First-principles data

vacuum-separated ZrO2 (001) slab containing 6 cation planes and constructed from the tetragonal structure (space group P42/nmc), ε∥ = -1.5% (biaxial), both faces clean, (hkl) in the 3.6 × 3.6 × 5.2 Å setting by r2SCAN+rVV10 (remark: the same calculation in HSE06 missed its lab check; the k-mesh can miss a band edge) => ionisation energy (from the bulk band edge, mean of both faces) 8.15 eV